r2SCANh gives Cu2ZnSiS4 [Pmn21] a magnetic moment per atom of 0.00 μB/atom. phonons alone in r2SCAN, at 300 K gives SrCdIn [#12] an electron MFP at room temperature from r²SCAN of 8.2 nm.